Q: What does r2SCAN give for an O atom (bonded to 1 In and 2 Zn; 2.97 Å from the defect) at an O vacancy holding one H (charge -1; as H on metal; the missing O was bonded to 2 Ga and 1 Zn; nearest metals Ga at 1.8 Å, Zn at 2.0 Å, Ga at 2.8 Å, Zn at 3.1 Å and Zn at 3.6 Å) in a-InGaZnO₄ at a low density of 5.24 g/cm³ (remark: such values missed their lab check; a learned potential made the glass; it may ionize in a larger cell; metals trap two of the electrons, and in HSE06 such forms are almost never as stable as charge +1)?
A: The quadrupole coupling C_Q of ¹⁷O is 2.97 MHz and the field-gradient asymmetry η is 0.38.

Q: What does LAK on r2SCAN geometries give for an O atom (bonded to 3 In at 2.08 to 2.12 Å) in amorphous In₂O₃ (undefected host, quenched structure no. 3) (remark: such values missed their lab check; a learned potential made the glass)?
A: The quadrupole coupling C_Q of ¹⁷O is 4.49 MHz.

Task: estimate the HSE06 on r2SCAN geometries result for an O atom (bonded to 1 In and 3 Zn; 2.86 Å from the defect) at an O vacancy holding one H (charge +1; as H on metal; the missing O was bonded to 4 Zn; nearest metals Zn at 2.1 Å, Zn at 2.3 Å, Zn at 2.4 Å, Zn at 2.6 Å and Zn at 3.3 Å) in amorphous phase of In-Ga-Zn-O with 1:1:4 cation stoichiometry (remark: such values missed their lab check; a learned potential made the glass; includes a lasting rearrangement of the glass).
Answer: quadrupole coupling C_Q of ¹⁷O 2.42 MHz

Task: estimate the r2SCAN result for an O atom (bonded to 4 In; 3.21 Å from the defect) at an O vacancy holding one H (charge -1; as H on metal; the missing O was bonded to 2 In and 2 Ga; nearest metals Ga at 2.0 Å, In at 2.2 Å, In at 2.4 Å, Ga at 2.5 Å and Ga at 3.3 Å) in In-Ga-O in the amorphous phase (In:Ga at. ratio 3:1) (remark: such values missed their lab check; a learned potential made the glass; it may ionize in a larger cell; metals trap two of the electrons, and in HSE06 such forms are almost never as stable as charge +1; includes a lasting rearrangement of the glass).
Answer: quadrupole coupling C_Q of ¹⁷O 1.53 MHz and field-gradient asymmetry η 0.79

Task: estimate the LAK on r2SCAN geometries result for an O atom (bonded to 1 In and 2 Ga; 2.58 Å from the defect) at an O vacancy (charge 0; the missing O was bonded to 1 In and 2 Ga; nearest metals In at 1.1 Å, Ga at 1.5 Å, Ga at 3.2 Å, Ga at 3.3 Å and Ga at 3.4 Å) in amorphous phase of In-Ga-Zn-O with 1:4:1 cation stoichiometry (remark: such values missed their lab check; a learned potential made the glass; includes a lasting rearrangement of the glass).
Answer: quadrupole coupling C_Q of ¹⁷O 3.21 MHz

Task: estimate the LAK on r2SCAN geometries result for an O atom (bonded to 2 In and 1 Zn; 3.22 Å from the defect) at an O vacancy (charge 0; the missing O was bonded to 1 In, 1 Ga and 1 Zn; nearest metals In at 1.4 Å, Zn at 1.9 Å, Zn at 2.7 Å, Ga at 3.1 Å and In at 3.4 Å) in amorphous phase of In-Ga-Zn-O with 4:2:3 cation stoichiometry (remark: such values missed their lab check; a learned potential made the glass).
Answer: quadrupole coupling C_Q of ¹⁷O -2.79 MHz

Task: estimate the HSE06 on r2SCAN geometries result for an O atom (bonded to 1 In and 2 Ga; to 2 In and 2 Ga without the defect; 2.44 Å from the defect) at an O vacancy holding two H (charge +2; as one H on metal and a hydroxyl; the missing O was bonded to 1 In and 3 Ga; nearest metals Ga at 1.9 Å, Ga at 2.2 Å, Ga at 2.3 Å, In at 2.5 Å and Ga at 3.6 Å) in In-Ga-O in the amorphous phase (In:Ga at. ratio 1:5) (remark: such values missed their lab check; a learned potential made the glass).
Answer: quadrupole coupling C_Q of ¹⁷O 3.51 MHz

Q: What does LAK on r2SCAN geometries give for an O atom (neighbours In at 2.19 Å (which has 6 O), In at 2.19 Å (5 O), In at 2.23 Å (5 O), In at 2.50 Å (6 O), In at 2.54 Å (5 O); 2.64 Å from the defect) at interstitial H (charge -1; as H on metal; nearest metals In at 1.7 Å, In at 2.0 Å, Ga at 2.6 Å, Ga at 2.7 Å and Ga at 3.5 Å) in amorphous phase of In-Ga-Zn-O with 3:2:1 cation stoichiometry (remark: such values missed their lab check; a learned potential made the glass; usually not the lowest form at this charge)?
A: The quadrupole coupling C_Q of ¹⁷O is 2.74 MHz and the field-gradient asymmetry η is 0.15.

Q: What does LAK on r2SCAN geometries give for an O atom (bonded to 1 In and 2 Ga; 2.78 Å from the defect) at interstitial H (charge -1; as a hydroxyl; nearest metals Zn at 2.5 Å, Ga at 2.5 Å, In at 2.8 Å, Zn at 2.8 Å and In at 3.0 Å) in amorphous In-Ga-Zn oxide (In:Ga:Zn = 2:2:1) (remark: such values missed their lab check; a learned potential made the glass; metals trap two of the electrons, and in HSE06 such forms are almost never as stable as charge +1)?
A: The quadrupole coupling C_Q of ¹⁷O is 5.15 MHz.

Task: estimate the HSE06 on r2SCAN geometries result for an O atom (bonded to 3 Ga; 2.53 Å from the defect) at an O vacancy holding one H (charge -1; as H on metal; the missing O was bonded to 3 Ga; nearest metals Ga at 1.8 Å, Ga at 1.9 Å, Ga at 2.4 Å, Ga at 3.3 Å and Ga at 3.6 Å) in amorphous Ga₂O₃ (remark: such values missed their lab check; a learned potential made the glass; metals trap two of the electrons, and in HSE06 such forms are almost never as stable as charge +1).
Answer: quadrupole coupling C_Q of ¹⁷O 6.75 MHz

Q: What does HSE06 on r2SCAN geometries give for an O atom (bonded to 2 In and 1 Ga; 2.75 Å from the defect) at an O vacancy holding one H (charge +1; as H on metal; the missing O was bonded to 2 Ga and 1 Zn; nearest metals Ga at 1.8 Å, Zn at 1.9 Å, Ga at 2.6 Å, Ga at 2.7 Å and Ga at 3.7 Å) in amorphous phase of In-Ga-Zn-O with 2:1:1 cation stoichiometry (remark: such values missed their lab check; a learned potential made the glass)?
A: The quadrupole coupling C_Q of ¹⁷O is 5.47 MHz.

Task: estimate the HSE06 on r2SCAN geometries result for an O atom (bonded to 3 In and 1 Zn; 2.81 Å from the defect) at an O vacancy holding two H (charge 0; as two H on metals; the missing O was bonded to 2 In and 2 Zn; nearest metals Zn at 1.9 Å, In at 2.2 Å, Zn at 2.5 Å, In at 2.5 Å and Zn at 3.0 Å) in amorphous In-Ga-Zn oxide (In:Ga:Zn = 3:1:1) (remark: such values missed their lab check; a learned potential made the glass).
Answer: quadrupole coupling C_Q of ¹⁷O 3.28 MHz